DFT results

three-step thermal ALD of RhAl with RhF6, AlCl3 and H2 pulses, in that order, on RhAl(110) with mixed Al–Rh termination, doses: 10 Pa for 2 s then 100 Pa for 10 s then 100 Pa for 10 s, with 5 s purges | a mean-field microkinetic model on rev-vdW-DF2 (worse than guessing on published processes) (remark: this model missed its lab check; saturation is unsure, as dense layers rebuild the surface; by-products leave only because the model's crowding weakens their binding; self-limited growth, off the film's composition; not yet steady) | net Al growth per cycle (200 °C) -0.012 atoms/nm² | net Rh growth per cycle (200 °C) 0.62 atoms/nm²
thermal ALD of CuAl2 on Al-terminated θ-CuAl2(001) from [CuCl]3, then Al(C2H5)3, doses: 10 Pa for 2 s then 100 Pa for 10 s, with 5 s purges | a mean-field microkinetic model on RPBE//rev-vdW-DF2 (worse than guessing on published processes) (remark: this model missed its lab check; growth from the precursor alone may be false; saturation is unsure, as dense layers rebuild the surface; self-limited growth, off the film's composition) | net Al growth per cycle (400 °C) 0.00 atoms/nm² | net Cu growth per cycle (400 °C) 0.50 atoms/nm²
AB-type thermal ALD process (A = Ti(C6H6)2, B = Al(CH3CH(CH2)CH3)3) for Al3Ti on Al-terminated Al3Ti(110), doses: 10 Pa for 2 s then 100 Pa for 10 s, with 5 s purges | a mean-field microkinetic model on RPBE//rev-vdW-DF2 (worse than guessing on published processes) (remark: this model missed its lab check; the model has no sink for the precursor's carbon, so any that stays limits growth; no growth of Al3Ti; that may be false, as this functional puts deposition too far uphill) | net Al growth per cycle (100 °C) 0.00 atoms/nm² | net Ti growth per cycle (100 °C) 0.00 atoms/nm² | net Al growth per cycle (200 °C) 0.00 atoms/nm² | net Ti growth per cycle (200 °C) 0.00 atoms/nm² | net Al growth per cycle (300 °C) 0.00 atoms/nm² | net Ti growth per cycle (300 °C) 0.00 atoms/nm²
thermal ALD of CoAl on Al/Co-terminated CoAl(110) from CoCp(CO)2, then Al(N(CH3)2)3, then H2, doses: 10 Pa for 2 s then 100 Pa for 10 s then 100 Pa for 10 s, with 5 s purges | a mean-field microkinetic model on optB88-vdW//rev-vdW-DF2 (worse than guessing on published processes) (remark: this model missed its lab check; the model has no sink for the precursor's carbon, so any that stays limits growth; no growth of CoAl, with solid AlN favoured; that may be false, as this functional puts deposition too far uphill; not yet steady) | net Al growth per cycle (100 °C) 0.0050 atoms/nm² | net Co growth per cycle (100 °C) 0.0072 atoms/nm²
thermal ALD of RuAl on Al-terminated RuAl(100) from [RuCl2(CO)3]2, then Al(CH3)2Cl, then H2, doses: 10 Pa for 2 s then 100 Pa for 10 s then 100 Pa for 10 s, with 5 s purges | a mean-field microkinetic model on r²SCAN+rVV10//rev-vdW-DF2 (worse than guessing on published processes) (remark: this model missed its lab check; growth from the precursor alone may be false; the model has no sink for the precursor's carbon, so any that stays limits growth; saturation is unsure, as dense layers rebuild the surface; no growth of RuAl, with solid Al2O3 favoured; that may be false, as this functional puts deposition too far uphill; the co-reactant alone keeps depositing its own metal; not yet steady) | net Al growth per cycle (400 °C) 0.053 atoms/nm² | net Ru growth per cycle (400 °C) 0.0089 atoms/nm²
thermal ALD of IrAl on Al/Ir-terminated IrAl(110) from IrH(PF3)4, then AlH3(N(CH3)3), doses: 10 Pa for 2 s then 100 Pa for 10 s, with 5 s purges | a mean-field microkinetic model on RPBE//rev-vdW-DF2 (worse than guessing on published processes) (remark: this model missed its lab check; growth from the precursor alone may be false; the cycles deposit an excess of the co-reactant's metal, with solid C favoured; the co-reactant alone keeps depositing its own metal) | net Al growth per cycle (100 °C) 2.5 atoms/nm² | net Ir growth per cycle (100 °C) 0.00 atoms/nm² | net Al growth per cycle (200 °C) 2400 atoms/nm² | net Ir growth per cycle (200 °C) 0.00 atoms/nm² | net Al growth per cycle (300 °C) 250000 atoms/nm² | net Ir growth per cycle (300 °C) 0.00 atoms/nm²
thermal ALD of Al3Ta on Al-terminated Al3Ta(110) from TaCp(CO)4, then Al(CH3CH(CH2)CH3)3, doses: 10 Pa for 2 s then 100 Pa for 10 s, with 5 s purges | a mean-field microkinetic model on r²SCAN+rVV10//rev-vdW-DF2 (worse than guessing on published processes) (remark: this model missed its lab check; the model has no sink for the precursor's carbon, so any that stays limits growth; saturation is unsure, as dense layers rebuild the surface; the cycles deposit an excess of the co-reactant's metal; the co-reactant alone keeps depositing its own metal) | net Al growth per cycle (400 °C) 20000 atoms/nm² | net Ta growth per cycle (400 °C) 0.00 atoms/nm²
thermal ALD of NiAl on Al/Ni-terminated NiAl(110) from NiCp(NO), then Al(N(CH3)2)3, then H2, doses: 10 Pa for 2 s then 100 Pa for 10 s then 100 Pa for 10 s, with 5 s purges | a mean-field microkinetic model on r²SCAN+rVV10//rev-vdW-DF2 (worse than guessing on published processes) (remark: this model missed its lab check; the model has no sink for the precursor's carbon, so any that stays limits growth; saturation is unsure, as dense layers rebuild the surface; no growth of NiAl, with solid AlN favoured; that may be false, as this functional puts deposition too far uphill) | net Al growth per cycle (100 °C) 0.00 atoms/nm² | net Ni growth per cycle (100 °C) 0.00 atoms/nm²
Al3Sc film grown by thermal ALD from sequential ScBr3 and Al(CH3)3 exposures, in that order, on Al/Sc-terminated Al3Sc(111), doses: 10 Pa for 2 s then 100 Pa for 10 s, with 5 s purges | a mean-field microkinetic model on rev-vdW-DF2 (worse than guessing on published processes) (remark: this model missed its lab check; saturation is unsure, as dense layers rebuild the surface; no growth of Al3Sc, with solid C favoured; that may be false, as this functional puts deposition too far uphill; not yet steady; growth may be false, as a reactant would probably just condense) | net Al growth per cycle (200 °C) 0.00 atoms/nm² | net Sc growth per cycle (200 °C) 0.00 atoms/nm² | net Al growth per cycle (300 °C) 0.00 atoms/nm² | net Sc growth per cycle (300 °C) 0.00 atoms/nm²
thermal ALD of TiAl on Al-terminated γ-TiAl(110) from TiCpCl3, then Al(CH3)2Cl, then H2, doses: 10 Pa for 2 s then 100 Pa for 10 s then 100 Pa for 10 s, with 5 s purges | a mean-field microkinetic model on RPBE//rev-vdW-DF2 (worse than guessing on published processes) (remark: this model missed its lab check; the model has no sink for the precursor's carbon, so any that stays limits growth; saturation is unsure, as dense layers rebuild the surface; no growth of TiAl, with solid TiC favoured; that may be false, as this functional puts deposition too far uphill; not yet steady) | net Al growth per cycle (200 °C) 0.018 atoms/nm² | net Ti growth per cycle (200 °C) 0.00 atoms/nm²